First-principles data

* clean Si(001)-(2×1) with rebonded SB steps, reaction SiH2Cl2(g) → SiHCl2* + H* (dissociative adsorption) at the two atoms of the upper terrace's last dimer (bare Si and bare Si), 4.73 nm² cell: transition-state theory on HSE06-D3(BJ)//r2SCAN+rVV10 (remark: r2SCAN+rVV10 missed its lab check on barriers; the steps were kept buckled, though a level form with spins is lower in some methods) log10 of the rate constant of crossing the barrier in s⁻¹ (from the adsorbed state, 800 °C) 10.0, log10 of the rate constant of crossing the barrier in s⁻¹ (from the adsorbed state, 1000 °C) 10.3